Simulation summary

formula  space group  method  Debye characteristic temperature from elastic data [K]
CaLiP  P63/mmc  GGA-PBEsol  541.6
ordered BaMnNiSb1.5As0.5  C2  SevenNet-l3i5 (machine-learned potential)  180.5
CuScO2  C2/m  r²SCAN  465.0
ordered CdBe2S1.5Se1.5  P3m1  HSE  360.6
AgTlSnCl6  P312  GGA-PBEsol  122.1
BaPdO3  P6322  GGA-PBEsol  319.3
MgCuP  P63mc  GGA-PBEsol  427.5
TaRh2Ni  P4/mmm  GGA-PBEsol  440.0
ordered In0.5Ga0.5  P-6m2  GGA-PBEsol  73.26
MgSb2O6  C2/m  GGA-PBEsol  422.9
MoAg2Cu  I4/mmm  r²SCAN  289.3
Ag2PS3  Imm2  HSEsol  238.8